Computed values

Calculations on the reactant complex of the gas-phase ligand exchange WOF4 + Al(CH3)2Cl → WOClF3 + Al(CH3)2F (singlet) with ωB97X-V yield a O-Al distance (additional bond between the two reactants) of 1.89 Å, a O-Al Mayer bond order (additional bond between the two reactants) of 0.58 and a total Hirshfeld charge on the first reactant's atoms of -0.08 e.